First-principles data

volume diffusion of Cd in fcc Cu was studied in RPBE (remark: the same calculation in r2SCAN missed its lab check), where its relative energy of substitutional Cd, referenced to the most stable Cd state there equals 0.00 eV and its relative energy of the substitutional Cd–vacancy pair on Cu sites, referenced to the most stable Cd state there equals 0.79 eV.